Crystal & Space group & Functional & Result \\
\hline
In3AlAs2P2 & #35 & PET-OMAD-S (machine-learned potential) & formation energy per atom -0.3 eV atom⁻¹ \\
CoPd5 & #189 & TM & magnetization M 0.6 Bohr magnetons per atom \\